Q: What does r²SCAN give for BaInIrTi (space group F$\bar{4}$3m, no. 216) (remark: doubtful: the gap is so narrow that the bands may be inverted)?
A: The hole effective mass (harmonic mean over directions) is 0.242 mₑ.

Q: What does PBEsol give for BaBe2P2 (space group P-3m1)?
A: The wavenumber of the lowest-lying optical phonon at the Brillouin zone centre (negative if imaginary) is 82.72 cm⁻¹.

Task: estimate the vdW-DF2 result for CoMnZn$_4$ (space group P4/mmm, no. 123).
Answer: net magnetic moment μ 0.40 Bohr magnetons per atom

Q: What does GFN1-xTB (tight binding) give for ordered Sn$_{0.125}$Si$_{0.875}$ (space group Cm, no. 8) (-1.6% biaxial strain in the (001) plane) (remark: without LO-TO splitting)?
A: The highest Γ-point phonon frequency is 483 cm⁻¹.

Task: estimate the BLYP result for BeS$_4$Zn$_3$ (space group I$\bar{4}$2m, no. 121).
Answer: hole effective mass (harmonic mean over directions) 0.441 mₑ

Q: What does r²SCAN+SOC give for La$_2$Se$_3$Sr (space group P$\bar{3}$m1, no. 164)?
A: The density of states N(E) averaged over approximately E$_F$ ± 0.2 eV is 0.412 states/eV per atom.

Task: estimate the PBEsol+DMFT result for Co$_2$CuMnN (space group P4/mmm, no. 123).
Answer: max. long-lived d moment (PM state) 3.290 Bohr magnetons and maximum short-time (τ = 0) d-shell moment 3.503 Bohr magnetons

Task: estimate the PET-OMat-S+D3(BJ) (machine-learned potential) result for Mg$_2$O$_3$Zn (space group I4/mmm, no. 139).
Answer: V/N 9.6 Å³ per atom

Q: What does HSE06 give for AgAlZr$_2$ (space group P4/mmm, no. 123)?
A: The wavenumber of the lowest-lying optical phonon at the Brillouin zone centre (negative if imaginary) is 109.3 cm⁻¹.

Task: estimate the PET-MAD-S 1.6+D3(BJ) (machine-learned potential) result for ordered FrCs$_{0.5}$K$_{1.5}$I$_3$ (space group C2/m, no. 12) (remark: without LO-TO splitting).
Answer: highest Γ-point phonon frequency 109 cm⁻¹

Task: estimate the HSE06 result for OTi (space group P$\bar{6}$m2, no. 187).
Answer: calculated band gap E$_g$ 0.00 eV

Q: What does PBEsol give for CrRh$_4$ (space group I4/m, no. 87)?
A: The V/N is 13.2 Å³ per atom.

Q: What does GW (G0W0@PBE) give for gamma-CuI (space group F-43m)?
A: The calculated minimum direct band gap is 2.151 eV.
Measurements on CuI (F-43m) find a band gap of 3.1 eV (γ, direct).

Q: What does r²SCAN give for La2CoNiO6 (space group R-3) (+1.2% shear strain between [11-20] and [1-100])?
A: The mean distance to the closest neighbouring atom is 2.012 Å, the distance from cobalt to the closest atom in its first coordination shell is 1.891 Å and the maximum first-shell Co–neighbour separation r$_{max}$ is 1.899 Å.

Q: What does DD-RSH-CAM give for ScInN2 (space group R-3m) (+0.8% biaxial strain in the (0001) plane)?
A: The calculated band gap E$_g$ is 3.09 eV.

Q: What does HSE06 give for ZrHfC2 (space group R3m)?
A: The calculated minimum direct band gap is 0.895 eV.

Task: estimate the HSE06 result for Be2HgZnTe4 (space group P3m1).
Answer: V/N 27.0 Å³ per atom

Q: What does r²SCAN give for Br$_2$Cl$_4$Rb$_2$Ti (space group I4/mmm, no. 139) (+0.8% biaxial strain in the (001) plane)?
A: The strain energy is 0.236 meV/atom and the direction-averaged in-plane stress σ$_{ip}$ (positive for tension) is 0.157 GPa.

Q: What does HSE06 give for AlNaO$_4$Zn$_2$ (space group I$\bar{4}$2m, no. 121)?
A: The calculated minimum direct band gap is 4.020 eV.

Q: What does optB88-vdW give for LaPb$_2$PdZn (space group I$\bar{4}$m2, no. 119) (remark: without LO-TO splitting)?
A: The highest Γ-point phonon frequency is 142 cm⁻¹.

Task: estimate the PET-OMAD-S (machine-learned potential) result for AlAs$_2$B$_4$P$_3$ (space group R3m, no. 160) (at 3 GPa) (remark: without LO-TO splitting).
Answer: highest Γ-point phonon frequency 768 cm⁻¹

Task: estimate the PBEsol result for CsCo2P2 (space group I4/mmm) (-0.8% uniaxial strain along [001]) (remark: without LO-TO splitting).
Answer: highest Γ-point phonon frequency 400 cm⁻¹

Task: estimate the r²SCAN result for CuGaAl (space group P4/nmm).
Answer: 300 K lattice-scattering resistivity in the basal plane 5.777 μΩ-cm, c-axis resistivity due to electron-phonon scattering at 300 K 6.356 μΩ-cm, EPC constant λ 0.355 and electron mean free path at 300 K 16.60 nm

Q: What does r²SCAN give for AlPS$_2$Te$_2$ (space group P1, no. 1)?
A: The E$_f$ is -0.39 eV atom⁻¹.

Q: What does WC give for ordered BeZn$_{0.5}$Cd$_{0.5}$S$_2$ (space group Pc, no. 7) (on the lattice of Be2ZnCdSe4)?
A: The calculated minimum direct band gap is 2.173 eV.

Q: What does HISS give for FeIn (space group Cmmm, no. 65)?
A: The net magnetic moment μ is 1.32 Bohr magnetons per atom.

Q: What does LDA give for Pt$_5$Rh (space group Cmmm, no. 65) (+3% biaxial strain in the (010) plane)?
A: The density of states N(E) averaged over approximately E$_F$ ± 0.2 eV is 1.914 states/eV per atom.

Task: estimate the N12 result for wurtz-kesterite Cu$_2$S$_4$SiZn.
Answer: E$_f$ -0.54 eV atom⁻¹

Task: estimate the PBEsol result for Cl$_2$HfI$_4$Rb$_2$ (space group C2/m, no. 12) (-0.5% uniaxial strain along [100]) (remark: without LO-TO splitting).
Answer: highest Γ-point phonon frequency 291 cm⁻¹

Q: What does PBEsol give for AuS$_2$Sc (space group R3m, no. 160) (remark: without LO-TO splitting)?
A: The highest Γ-point phonon frequency is 393 cm⁻¹.

Task: estimate the MGGAC result for Mg2CdZnO4 (space group R3m).
Answer: calculated band gap E$_g$ 2.30 eV

Task: estimate the HSE06 result for Ba$_2$CCl$_2$N$_2$ (space group C2/m, no. 12).
Answer: electron effective mass 0.48 mₑ